Calculated properties

La2Ru2Zn2C (C2/m) / r2SCAN meta-GGA / resistivity times mean free path along worst axis: 28.3 ×10⁻¹⁶ Ω m²
ZnLaSr2 (P4mm, no. 99) / r2SCAN meta-GGA / resistivity times mean free path along worst axis: 131 ×10⁻¹⁶ Ω m² / spin polarisation of current: -80 %
Sn2AgCs3Cl9 (P-3m1, no. 164) / r2SCAN+rVV10 / resistivity times mean free path along worst axis: 80.9 ×10⁻¹⁶ Ω m²
LaYAl3 (Cmcm) / r2SCAN meta-GGA / resistivity times mean free path along worst axis: 58.2 ×10⁻¹⁶ Ω m²
Pd5Sc (Cmmm, no. 65) / r2SCAN meta-GGA / resistivity times mean free path along worst axis: 13.5 ×10⁻¹⁶ Ω m²
FeTbGe2 (P21/m, no. 11) / r2SCAN meta-GGA / resistivity times mean free path along worst axis: 48.6 ×10⁻¹⁶ Ω m²
Ba5SrMg6 (Immm) / r2SCAN meta-GGA / resistivity times mean free path along worst axis: 24.9 ×10⁻¹⁶ Ω m²
YNiP (P63/mmc) / r2SCAN meta-GGA / resistivity times mean free path along worst axis: 19.3 ×10⁻¹⁶ Ω m²